DFT results

* ZrSnS<sub>4</sub> [P2<sub>1</sub>/m, No. 11]: rVV10 hole mass (harmonic mean over directions) 0.581 m_e, shear modulus (Hill average) 20.19 GPa, Young's modulus (Hill average) 51.07 GPa, Poisson's ratio (Hill average) 0.265
* Zn4SiGe3O12 [P-1]: DFT-PBEsol static dielectric constant 40.5
* NbAu<sub>4</sub> (110) [I4/m, No. 87], t<sub>film</sub> = 13.5 Å: PET-OMat-S (machine-learned potential) surface energy 1.02 J/m2
* LiLuSe<sub>2</sub> [R-3m, No. 166]: r²SCAN+rVV10 volume 21.8 Å³/atom
* Cs2BaSn2S4 [C2/m], (010) surface, 4.1 Å film: DFT (r2SCAN) calculated smallest direct gap 1.589 eV
* NbMo<sub>3</sub>Fe<sub>8</sub> [P3m1, No. 156], point defect Ni<sub>Fe</sub> (site 4 of 4), sublattice concentration 1/24: optPBE-vdW (remark: doubtful: the cells may be in different spin or electronic states, so their differences needn't come from the stated change) density of states within about 0.4 eV of the Fermi level 1.310 states/eV per atom, spin polarisation near the Fermi level 4.45 %, net spin moment of the cell 13.69 μB, largest spin moment on one atom 1.070 μB
* Cu2Ge [P4/nmm], (100) surface, 9.2 Å film: WC calculated band gap 0.00 eV
* ZrTiFe<sub>2</sub>Ir<sub>2</sub>Al<sub>2</sub> [P-4m2, No. 115], neutral point defect V<sub>Ir</sub>, 32 atoms per supercell, pure elements as reference: DFT-PBEsol formation energy 3.11 eV